DFT results

At the PET-MAD-S 1.6 (machine-learned potential) level, In2Ga3AlSb6 (P3m1) (+1% biaxial strain in the (0001) plane, other dimensions held) shows an energy relative to the unstrained cell of 2.202 meV/atom and a mean in-plane stress, positive in tension of 1.108 GPa.
At the SevenNet-0 (machine-learned potential) level, ZrNi₄Zn (F4̄3m, cubic) (ε_[001] = +0.8%, uniaxial) shows an energy relative to the unstrained cell of 0.282 meV/atom and a uniaxial stress, positive in tension of 0.870 GPa.
According to GFN1-xTB (tight binding), CoNi₂Si₆ (I4/mmm, tetragonal) (ε_[100] = +1%, uniaxial) has an energy relative to the unstrained cell of 0.418 meV/atom and a uniaxial stress, positive in tension of 0.973 GPa.
According to PBE, Na2CaOF2 (P4/mmm) (-0.5% biaxial strain in the (001) plane) has an energy relative to the unstrained cell of 0.245 meV/atom and a mean in-plane stress, positive in tension of -0.477 GPa.
At the PET-MAD-S 1.6+D3(BJ) (machine-learned potential) level, LaOBiS₂ (P4/nmm, tetragonal) (ε_[110] = +1.5%, uniaxial) shows an energy relative to the unstrained cell of 2.140 meV/atom and a uniaxial stress, positive in tension of 2.026 GPa.
At the PET-OMAD-S (machine-learned potential) level, bilayer Ruddlesden-Popper Sr₃Mo₂O₇ (+2% biaxial strain parallel to (001)) shows an energy relative to the unstrained cell of 9.154 meV/atom and a mean in-plane stress, positive in tension of 5.466 GPa.
At the PBE+D3(BJ) level, ordered Mg₀.₇₅Zn₀.₂₅O (R3̄m, rhombohedral) (ε_[0001] = +1%, uniaxial) shows an energy relative to the unstrained cell of 0.819 meV/atom and a uniaxial stress, positive in tension of 3.045 GPa.
According to PBEsol, TaNbP2 (Imm2) (+1% biaxial strain in the (010) plane, other dimensions held) has an energy relative to the unstrained cell of 4.471 meV/atom and a mean in-plane stress, positive in tension of 4.470 GPa.
According to PBE, KAlF₄ (I4̄m2, tetragonal) (applied [100]–[001] shear of +3%) has an energy relative to the unstrained cell of 0.085 meV/atom and a shear stress of 0.048 GPa.
At the PBE level, BaAg₂GeS₄ (I4̄2m, tetragonal) (+3% biaxial strain parallel to (001)) shows an energy relative to the unstrained cell of 10.19 meV/atom and a mean in-plane stress, positive in tension of 2.209 GPa.
According to SevenNet-l3i5+D3(BJ) (machine-learned potential), AlSb (F-43m) (-1.5% biaxial strain in the (001) plane) has an energy relative to the unstrained cell of 2.003 meV/atom and a mean in-plane stress, positive in tension of -0.732 GPa.
At the PET-OMat-S (machine-learned potential) level, TiTaSiGe (Pmm2) (+2% uniaxial strain along [010], other dimensions held) shows an energy relative to the unstrained cell of 4.854 meV/atom and a uniaxial stress, positive in tension of 4.657 GPa.
At the LDA level, ZrGeO₄ (Cmmm, orthorhombic) (+3% strain along [100], no Poisson relaxation) shows an energy relative to the unstrained cell of 12.94 meV/atom and a uniaxial stress, positive in tension of 12.28 GPa.
According to Stillinger-Weber (force field), a two-dimensional (2D) nanosheet of ordered W₀.₅Mo₀.₅Se₂ (uniaxial strain εyy = +1.5%, y in-plane and ⊥ shortest lattice vector) has an energy relative to the unstrained cell of 2.475 meV/atom and a uniaxial stress, positive in tension of 1.678 N/m.
At the PBE+D3(BJ) level, BiPF₁₀ (P1̄, triclinic) (+2% biaxial strain parallel to (010)) shows an energy relative to the unstrained cell of 0.402 meV/atom and a mean in-plane stress, positive in tension of 0.290 GPa.
At the MACE-MPA-0 (machine-learned potential) level, ordered CdSe₀.₅S₀.₅ (Pmn2₁, orthorhombic) (+1.5% biaxial strain parallel to (001)) shows an energy relative to the unstrained cell of 1.297 meV/atom and a mean in-plane stress, positive in tension of 0.483 GPa.